DFT results

formula & space group & theory & remark & excess enthalpy over a mechanical mixture of I4/mmm LaCo$_{2}$As$_{2}$ and I4/mmm LaCo$_{2}$Sb$_{2}$ [meV/atom] \\
\hline
ordered LaCo$_{2}$Sb$_{1.5}$As$_{0.5}$ & Amm2 & WC & doubtful: it includes the strain energy of another functional's geometry & 0.919 \\
LaCo2SbAs & Fmm2 & WC & doubtful: it includes the strain energy of another functional's geometry & 6.278 \\